Computed values

BeV$_2$O$_6$ (space group C2/c)
functional: r²SCAN+U
volumetric swelling on lithium uptake: -2.0 %
average lithium insertion voltage: 2.82 V
decomposition energy after filling with lithium (negative if stable): 86 meV/atom
inserted Li per f.u.: 1
average binding energy per Li atom in the voids: 2.82 eV